Simulation summary

polar orthorhombic (Pca21) Hf0.5Zr0.5O2 with Gd on 6.25% of the cation sites and compensating vacancies on 1.56% of the O sites, (001) film at -2% biaxial strain, one quasi-random Hf15Zr15Gd2O63 cell, uniform polarization reversal with the polar and spacer layers swapping roles / DFT (LDA) (remark: the same calculation in r2SCAN+rVV10 missed its lab check; real films switch at far lower fields) / intrinsic coercive field for forward switching, from the steepest slope of the energy path 9.4 MV/cm / intrinsic coercive field for backward switching, from the steepest slope of the energy path 6.0 MV/cm
amorphous InGaZnO4 of low density (5.24 g/cm³), O atom (bonded to 2 In and 1 Ga; 1.94 Å from the defect) at an O vacancy (charge +2; the missing O was bonded to 1 In and 2 Ga; nearest metals Ga at 1.9 Å, Ga at 2.0 Å, In at 2.6 Å, In at 3.0 Å and Zn at 3.5 Å) / DFT (r2SCAN) (remark: such values missed their lab check; a learned potential made the glass) / oxygen-17 quadrupolar coupling C_Q 5.63 MHz / electric-field-gradient (EFG) asymmetry η 0.32
F⁻-promoted Si–Ge bond hydrolysis of the SiGe cluster model Si(GeH₃)(OH)₂-GeH₃ in water, direct mechanism with no adduct intermediate, 3 additional explicit waters, etchant concentration 1 mol/L / PBE0-D3(BJ)/SMD//B3LYP-D4 (remark: this method missed its lab check; the change with temperature is unreliable; ωB97M-V's barriers for Ge and SiGe are far above those from measured etch rates) / log10 of the reaction rate per bond in 1/s from the Eyring equation at 80 °C with 1 M etchant 2.0
gaseous GaOF, name: fluorooxogallium / binary-encounter-Bethe (BEB) theory on Hartree-Fock orbitals with an ωB97M-V threshold (remark: not checked against measurements) / ⟨σ_ion v⟩ for Maxwellian electrons at kT_e = 2 eV 1.1e-16 m³/s / ⟨σ_ion v⟩ for Maxwellian electrons at kT_e = 3 eV 9.3e-16 m³/s / ⟨σ_ion v⟩ for Maxwellian electrons at kT_e = 5 eV 6.2e-15 m³/s / ⟨σ_ion v⟩ for Maxwellian electrons at kT_e = 10 eV 3.3e-14 m³/s
Si (Fd3̄m, no. 227), ordered alloy with Se substituting for 1 of 16 Si atoms, electrically neutral F4̄3m cell of Si₁₅Se, tensile test along [111], fully relaxed apart from the imposed strain / RPBE (remark: the structure may change to another form before the highest stress) / true axial stress σt under 20% tensile strain 12.0 GPa
CH₂CHCHCH₂O adsorbate on Ru(0001) / rev-vdW-DF2 / net Bader charge of the adsorbate -0.75 e / Δφ on adsorption at 1.02 nm² per adsorbate -0.76 eV / upper end of the adsorbate's harmonic vibrational spectrum 3070 1/cm
gas-phase reaction AlH2(vinyl) → AlH3 + C2H2 / transition-state theory on ωB97M-V//PBE0-D3(BJ) (remark: not checked against measurements; the saddle lies below the separated products) / log10 of the HPL rate constant k∞ in s⁻¹ at 200 °C -7.6 / log10 of the HPL rate constant k∞ in s⁻¹ at 300 °C -3.9 / log10 of the HPL rate constant k∞ in s⁻¹ at 400 °C -1.4
amorphous mixed oxide of indium, gallium and zinc in the atomic proportions 3:1:2, O atom (neighbours Zn at 2.02 Å (which has 4 O), Zn at 2.02 Å (4 O), In at 2.08 Å (5 O), In at 2.10 Å (5 O); 2.67 Å from the defect) at an O vacancy (charge +2; the missing O was bonded to 4 In; nearest metals In at 2.0 Å, In at 2.3 Å, In at 2.4 Å, In at 2.4 Å and Ga at 3.3 Å) / DFT (r2SCAN) (remark: not checked against measurements; a learned potential made the glass; includes a lasting rearrangement of the glass; without the cell's charged background, about 0.2 eV higher per unit of positive charge; with the core hole its sign may differ) / O 1s binding energy shift in the initial-state approximation, relative to the O mean in the pristine film 0.98 eV / initial-state contribution to the O 1s binding energy shift, referenced to the same atom with no defect present 0.65 eV
amorphous mixed oxide of indium, gallium and zinc in the atomic proportions 5:1:3, Ga atom (bonded to 5 O; to 6 O without the defect; 3.67 Å from the defect) at an O vacancy holding two H (charge 0; as two H on metals; the missing O was bonded to 3 In and 1 Zn; nearest metals In at 1.9 Å, In at 2.5 Å, In at 2.5 Å, Zn at 2.6 Å and In at 3.6 Å) / LAK on r²SCAN geometries (remark: such values missed their lab check; a learned potential made the glass; the sign means little, as η is near 1) / nuclear quadrupole coupling constant C_Q of ⁷¹Ga -17.3 MHz
a single W adatom on W(110) with Pt in a quarter of its top layer / DFT (PBEsol) (remark: not checked against measurements; the added element's arrangement is assumed) / hopping diffusion barrier E_hop along the lowest-barrier direction 1.445 eV / exchange diffusion barrier with a surface atom 1.160 eV
O-transfer step from adsorbed N₂O to the Rh(111) surface, N₂O* → N₂* + O* / rev-vdW-DF2 (remark: this method missed its lab check) / intrinsic activation energy of the surface step, from the adsorbed reactant 0.21 eV / apparent activation energy relative to the gas-phase reactant -0.39 eV
reaction ClCN(g) + e⁻ → CN⁻(g) + Cl(g), parent molecule: cyanogen chloride / CCSD(T)//ωB97X-D3(BJ) (remark: not checked against measurements) / Eth (thermochemical, 0 K) 0.45 eV
CoAl (Pm-3m), free-standing 0.71 nm thick (100) film, 5 atomic layers, both faces Al-terminated, 300 K, current along [011] / DFT (PBEsol) (remark: not checked against measurements) / ballistic electrical conductance per unit width with a rigid -0.2 eV shift of the Fermi level 6.33 G₀/nm / ballistic electrical conductance per unit width with a rigid -0.1 eV shift of the Fermi level 7.23 G₀/nm / ballistic electrical conductance per unit width with a rigid +0.1 eV shift of the Fermi level 8.12 G₀/nm / ballistic electrical conductance per unit width with a rigid +0.2 eV shift of the Fermi level 9.01 G₀/nm
In-Zn-O in the amorphous phase (In:Zn at. ratio 1:1), 11 O atoms (those within 4 Å of the defect) at an O vacancy holding one H (charge +1; as H on metal; the missing O was bonded to 2 In and 1 Zn; nearest metals In at 2.0 Å, Zn at 2.1 Å, In at 2.2 Å, In at 3.1 Å and Zn at 3.7 Å) / DFT (r2SCAN) (remark: not checked against measurements; a learned potential made the glass; without the cell's charged background, about 0.2 eV higher per unit of positive charge) / average initial-state O 1s core-level binding energy shift relative to the same atoms in the defect-free structure 0.12 eV
LiTaO₃ (R3c, no. 161), isostructural with LiNbO₃, stretched biaxially to equal strains in the (101̄0) plane, thickness free to change / RPBE (remark: past the first instability in r2SCAN) / mean in-plane Cauchy stress at a biaxial strain of 6% 7.87 GPa / mean in-plane Cauchy stress at a biaxial strain of 7% 7.78 GPa / mean in-plane Cauchy stress at a biaxial strain of 8% 7.20 GPa
bare NiSi(010), in the setting Pnma, whose b is the shortest axis, C atom (bonded to O and W, and to Si of the surface) of intact adsorbed W(CO)6, coverage 0.89 per nm² / r²SCAN on r²SCAN+rVV10 geometries (remark: the thin slab distorts; the surface is metastable, as it has a lower form; a bond of the surface opens) / net Bader charge of the carbon atom in the ground state -0.26 e / QTAIM charge of C in the presence of the core hole, including the hole's charge -0.76 e / increase in the adsorbate's Bader electron population with the core hole (an overestimate of the charge transfer) 1.00